rev-vdW-DF2 predicts that the band of the Si-O stretch of OH bonded to Hf and Si (one mode per cell) at the reacting site after the step O-H* + HfCl4 → O-HfCl3* + HCl on amorphous SiO2 with 4.1 OH per nm² (1.5 nm² cell) (remark: not checked against measurements; one small patch, and a learned potential made the glass; the product may have lower forms) has an IR intensity per cell with the field normal to the surface of 20 km/mol.